Calculated properties

Zn2Ca2O2SeTe (P3m1) by DFT (PBEsol) (remark: doubtful) => average ε∞ 6.093, average lattice thermal conductivity at 300 K 3.734 W/m-K, lattice thermal conductivity κ⊥ (normal to c) at 300 K 4.508 W/m-K, lattice contribution to the c-axis thermal conductivity at 300 K 2.187 W/m-K, lattice thermal conductivity (κxx + κyy + κzz)/3 at 300 K with one isotope per element 3.807 W/m-K, orientationally averaged refractive index in the long-wavelength limit 2.469
Al2La2SeS3 (Pm) by DFT (PBEsol) (remark: doubtful) => average ε∞ 13.88, orientationally averaged refractive index in the long-wavelength limit 3.725
Rb2Na2ZrS3Se (P1) by DFT (r2SCAN) => average ε∞ 2.955, orientationally averaged refractive index in the long-wavelength limit 1.719
HgMgO2 (P63/mmc) by DFT (PBEsol) => average ε∞ 5.397, average lattice thermal conductivity at 300 K 20.34 W/m-K, lattice thermal conductivity κ⊥ (normal to c) at 300 K 17.71 W/m-K, lattice contribution to the c-axis thermal conductivity at 300 K 25.58 W/m-K, lattice thermal conductivity (κxx + κyy + κzz)/3 at 300 K with one isotope per element 20.83 W/m-K, orientationally averaged refractive index in the long-wavelength limit 2.323
NbCuO3 (C2/m), +3% biaxial strain in the (100) plane by r2SCAN+D3(BJ)-ATM (remark: doubtful) => average ε∞ 5.691, orientationally averaged refractive index in the long-wavelength limit 2.385
BiAu2Cs4Sb (Amm2) by AK13 => average ε∞ 5.671, orientationally averaged refractive index in the long-wavelength limit 2.381
Zn3Cd2MgTe6 (P3m1) by r2SCAN+D3(BJ)-ATM => average ε∞ 7.249, orientationally averaged refractive index in the long-wavelength limit 2.692
PbSnAu2Ag2O4 (C2), +0.5% biaxial strain in the (001) plane by DFT (PBEsol) (remark: doubtful) => average ε∞ 9.592, orientationally averaged refractive index in the long-wavelength limit 3.097